Calculated properties

compound	symmetry	system	theory	remark	result
indium(III) arsenide (InAs)	-	Sc-on-In substitution, uncharged	HSE06 (partly with r²SCAN force constants) + T-matrix	not checked against measurements	frequency of the lowest phonon-scattering resonance, sharp or broad, determined from scattering phase shifts 2.4 THz
BAs	F-43m	Fe on B's site at the B core of the 90° Shockley partial, Burgers vector 1/6⟨112⟩, line along ⟨110⟩, glide plane (111), core structure: glide set, with the double-period reconstruction, one defect per 13.5 Å of line	HSE06 on r²SCAN geometries	the same calculation in r2SCAN missed its lab check in Si	defect–dislocation interaction energy, attraction counted as positive, Fermi energy 0.13 eV above the valence band edge 1.93 eV; defect–dislocation interaction energy, attraction counted as positive, Fermi energy 0.98 eV above the valence band edge 1.21 eV
gaseous Me-amd	-	name: the neutral radical of the N,N'-dimethylacetamidinato ligand	G0W0@ωB97X-D3(BJ)//ωB97X-D3(BJ)	not checked against measurements	binding energy of occupied level 1, counted from the highest, with levels of like energy grouped 9.4 eV; binding energy of occupied level 2, counted from the highest, with levels of like energy grouped 9.7 eV; binding energy of occupied level 3, counted from the highest, with levels of like energy grouped 10.0 eV; binding energy of occupied level 4, counted from the highest, with levels of like energy grouped 10.5 eV; binding energy of occupied level 5, counted from the highest, with levels of like energy grouped 10.9 eV; binding energy of occupied level 6, counted from the highest, with levels of like energy grouped 12.0 eV
rutile TiO2	P42/mnm	Ag on Ti's site, charge 0, spin 1/2, about D2h symmetry, nucleus: O with 2 Ti at 1.89 to 1.90 Å and 1 Ag at 2.09 Å, 2.09 Å from the atom with the most spin, mean of 2 alike	r²SCAN on HSE06 geometries	this charge is never the stable one; in a test radical the isotropic part was over 25% off the all-electron value	¹⁷O isotropic hyperfine coupling constant -88.7 MHz; electron–nuclear dipolar coupling constant T for ¹⁷O (A∥ = A_iso + 2T) -25.1 MHz